Simulation summary

RbTaF3 in Pm-3m, -2.25% biaxial strain in the (001) plane, other dimensions held | HSE06 | lowest zone-center optical phonon frequency (negative if imaginary) 77.63 cm⁻¹
ZnO in P3m1 | r2SCAN | lowest zone-center optical phonon frequency (negative if imaginary) 30.71 cm⁻¹